First-principles data

[r2SCAN+rVV10] short-circuited CoSi2(001)/Hf0.5Zr0.5O2(001)/CoSi2(001) capacitor with a ferroelectric Pca2_1 film and Si-terminated electrodes, 8 cation planes thick, ordered alloy, fluorite-type CoSi2 strained to fit the film, abrupt single-domain model, polarization counted from cubic fluorite, with 1/2 F added for each outermost cation at its top interface, polarized toward the top interface, planes counted from the interface that the polarization points away from (remark: not checked against measurements; the electrode is strained by up to 5.1%): out-of-plane component of the cation–anion relative polar displacement for cation layer 2 = 0.29 angstrom, out-of-plane component of the cation–anion relative polar displacement for cation layer 3 = 0.29 angstrom, out-of-plane component of the cation–anion relative polar displacement for cation layer 4 = 0.29 angstrom, out-of-plane component of the cation–anion relative polar displacement for cation layer 5 = 0.29 angstrom, out-of-plane component of the cation–anion relative polar displacement for cation layer 6 = 0.30 angstrom, out-of-plane component of the cation–anion relative polar displacement for cation layer 7 = 0.30 angstrom
[PBEsol on r2SCAN geometries] TiN(100) surface without adsorbates, one impact of a neutral 50 eV Ar atom, incident at 55° from the normal, on a line that passes 1.89 Å from N at the top and 1.72 Å from Ti 0.2 Å below the top, slab at 0 K, at the moment of the greatest force on the projectile (remark: not checked against measurements; one trajectory, not a mean): P.E. w.r.t. the resting slab and a non-interacting projectile = 14.34 eV
[harmonic transition-state theory on rev-vdW-DF2] chlorine loss from adsorbed Si2Cl6 (Si2Cl6* → SiCl2SiCl3* + Cl*) on the Si/Ti-terminated C54-TiSi2(131) slab with bulk axes a < b < c (remark: this method missed its lab check on barriers; the saddle is mainly another motion than the bond's breaking): log10 of the forward rate constant in s⁻¹ at 200 °C = 11.2, log10 of the forward rate constant in s⁻¹ at 300 °C = 11.4, log10 of the forward rate constant in s⁻¹ at 400 °C = 11.6, log10 of the reverse rate coefficient in s⁻¹ per surface site at 300 °C, for unit coverages of the reacting species = -12.2, log10 of the reaction probability per gas-surface collision at 300 °C = 0.0
[PBE0-D3(BJ) on r2SCAN+rVV10 geometries] vitreous Hf2Si2O5N2, reaction Hf-O + H2 → Hf-H + H-O of one molecule with one Hf-O bond, for one typical 2.11 Å bond joining the target Hf (neighbors: 4 O, 2 N) to the leaving O (neighbors: 1 Si, 2 Hf, angles to this bond 97° and 100°) (remark: the same calculation in r2SCAN+rVV10 missed its lab check on reaction energies; a learned potential made the glass; other bonds change too; the search is unsure in glasses with a metal; the search may have missed a lower form): E(product) − E(empty glass) − E(free molecule) = 2.35 eV
[RPBE on r2SCAN geometries] zirconium diboride (ZrB2) (P6/mmm), vacancy-mediated sodium diffusion, on the Zr sublattice, in a pair with one Zr vacancy (remark: not checked against measurements; a lower, disordered structure isn't counted; activation energies built on it missed their lab check): migration barrier within the (001) plane = 4.79 eV, upper-bound activation energy for migration in three dimensions = 7.93 eV, highest saddle-point energy for solute jumps, relative to the most stable solute–vacancy pair = 1.90 eV
[rev-vdW-DF2//r2SCAN+rVV10] (01-12) facet of InF3, ligand transfer F* + HCl → Cl* + HF, which hands Cl to a top In atom (originally bonded to 6 F), 1.17 nm² slab cell (remark: not checked against measurements): E(most strongly bound state found) − E(separated reactants) = -1.38 eV, E(separated products) − E(most strongly bound state found) = 1.03 eV
[r2SCAN+rVV10//rev-vdW-DF2] SiHI3* scission to SiHI2* + I* over Ni-terminated δ-phase Ni2Si (100) (lattice axes b < a < c) carrying 2.9 preadsorbed PF3 per nm², slab cell with a surface area of 1.05 nm² (remark: not checked against measurements; the layer rearranges into a higher form than its reference, and a lower one may exist; an adsorbate has partly split; an adsorbed state may be short-lived): energy of reaction with all species adsorbed separately = -1.00 eV
[r2SCAN+rVV10] one Al atom on free-standing pristine monolayer 1T-ZrS2, at its deepest site: distance from the sheet's mid-plane = 3.23 angstrom, atoms-in-molecules (AIM) charge on Al = 1.05 e, minimum Al–S separation = 2.56 angstrom, minimum Al–Zr separation = 3.38 angstrom